{"formula": "aminated m-HfO₂(001) with 3.8 bridging NH₂/nm² and 3.8 bridging OH/nm²", "case": "reaction Hf(NMe2)4 → HfC8H24N4(H)* (in which the surface's O-H bond parts, with what it took from the surface in brackets; Hf(NMe2)4 = tetrakis(dimethylamido)hafnium), 1.06 nm² cell", "xc": "HSE06-D3(BJ)//r²SCAN+rVV10", "remark": "r2SCAN+rVV10 missed its lab check on barriers; crowded by its periodic images; the slab has a lower form", "activation barrier (from the adsorbed state) [eV]": 0.37, "transition-state energy (relative to the separated reactants) [eV]": -1.30}